According to derived from HSE06, and from the study of a defect (r2SCAN, against HSE06's band edges), Sn-site vanadium in Sn7TiO16 (space group Immm) has a distance of V's acceptor level from the nearer band edge of 0.44 eV.